DFT results

Compound & Space group & Functional & net magnetic moment μ [μB per atom] \\
\hline
Sr$_2$Ga$_3$ & Cmcm, #63 & r²SCAN & 0.00 \\